Q: What does DFT (r2SCAN) give for monoclinic Cu2GeO2 in C2/c, no. 15 (remark: doubtful)?
A: The hole mass (harmonic mean over directions) is 1.380 m_e.

Task: estimate the DFT (r2SCAN) result for rhombohedral MgLa2HfO6 in R3, no. 146 (remark: doubtful).
Answer: hole mass (harmonic mean over directions) 1.101 m_e

Task: estimate the DFT-PBEsol result for trigonal Cd6S5Se in P3m1, no. 156.
Answer: hole mass (harmonic mean over directions) 0.333 m_e, shear modulus (Hill average) 17.15 GPa, Young's modulus (Hill average) 46.95 GPa, elastic constant C11 84.14 GPa and elastic constant C12 51.17 GPa

Q: What does DFT (r2SCAN) give for trigonal Li6OTe2 in P-3m1, no. 164?
A: The hole mass (harmonic mean over directions) is 0.482 m_e.

Task: estimate the DFT (r2SCAN) result for triclinic Be2Al2Si2P5N in P1, no. 1.
Answer: hole mass (harmonic mean over directions) 0.530 m_e, highest zone-centre vibration of the computed cell 672.5 cm⁻¹ and energy of mixing from BeAlSiN3 and BeAlSiP3 in the Cc structure 157.3 meV/atom

Task: estimate the DFT (r2SCAN) result for tetragonal LiRbK2OI2 in I4mm, no. 107 (remark: doubtful).
Answer: hole mass (harmonic mean over directions) 1.818 m_e

Q: What does PBEsol+D3(BJ) give for NaInTe2 in P-4m2 (remark: doubtful)?
A: The hole mass (harmonic mean over directions) is 0.880 m_e.

Q: What does SG4 give for rhombohedral CsScO2 in R-3m, no. 166?
A: The hole mass (harmonic mean over directions) is 0.978 m_e.

Q: What does DFT-PBEsol give for orthorhombic MgSiPSb in I212121, no. 24?
A: The hole mass (harmonic mean over directions) is 0.231 m_e, the shear modulus (Hill average) is 23.98 GPa, the Young's modulus (Hill average) is 62.96 GPa, the Poisson's ratio (Hill average) is 0.313 and the longitudinal speed of sound in a polycrystal is 5.061 km/s.

Task: estimate the DFT-PBEsol result for tetragonal YSbO4 in I41/amd, no. 141 (remark: doubtful).
Answer: hole mass (harmonic mean over directions) 1.748 m_e

Task: estimate the DFT (r2SCAN) result for InB4NAs4 in R3m.
Answer: hole mass (harmonic mean over directions) 0.293 m_e

Task: estimate the DFT-PBEsol result for ZnSiN2 in I-42d.
Answer: hole mass (harmonic mean over directions) 1.184 m_e, shear modulus (Hill average) 120.3 GPa, Young's modulus (Hill average) 303.4 GPa, elastic constant C11 314.4 GPa and elastic constant C12 148.8 GPa

Q: What does DFT (r2SCAN) give for RbNaCdSnS4 in I-4?
A: The hole mass (harmonic mean over directions) is 1.002 m_e.

Q: What does DFT (r2SCAN) give for tetragonal MgCdO2 in I-42d, no. 122?
A: The hole mass (harmonic mean over directions) is 1.022 m_e.

Q: What does HSE06+D3(BJ) give for trigonal Al2GaP3Ge3S3 in P31m, no. 157?
A: The hole mass (harmonic mean over directions) is 0.359 m_e, the shear modulus (Hill average) is 28.47 GPa, the Young's modulus (Hill average) is 69.93 GPa, the highest zone-centre vibration of the computed cell is 454.4 cm⁻¹, the energy of mixing from AlPGeS and GaPGeS in the P3m1 structure is -2.325 meV/atom and the Poisson's ratio (Hill average) is 0.228.

Q: What does DFT (r2SCAN) give for orthorhombic RbKNa2SeS in Imm2, no. 44 (remark: doubtful)?
A: The hole mass (harmonic mean over directions) is 1.417 m_e.